Computed values

Crystal	Symmetry	System	Functional	Remark	γ_surf [J m-2]
orthorhombic cobalt phosphoselenide (CoPSe)	Pca2_1, no. 29	(010) face, 11.1 Å thick	PBEsol	-	0.97
rhombohedral MgCu2Zn4	R-3m, no. 166	(0001) face, 12.4 Å thick	HSE06	doubtful: it includes the strain energy of another functional's geometry	1.10
orthorhombic FeRh2Al8	Immm, no. 71	(001) face, 10.7 Å thick	HSE06	not the ground state; doubtful: it includes the strain energy of another functional's geometry	1.82
tetragonal MnIr2Al3	P4/mmm, no. 123	(101) face, 11.2 Å thick	HSE06	doubtful: it includes the strain energy of another functional's geometry	2.27
Fr4HfTe4	I-42m	(110) surface, 16.4 Å film	r2SCAN	-	0.19
orthorhombic In3Ga2PSb4	Imm2, no. 44	(100) face, 4.4 Å thick	PET-OMAD-S (machine-learned potential)	-	0.40
tetragonal YHf2Rh3	P4/mmm, no. 123	(101) face, 9.2 Å thick	r2SCAN	-	1.99
tetragonal In4GaP5	I-4m2, no. 119	(100) face, 6.1 Å thick	SevenNet-0 (machine-learned potential)	-	0.55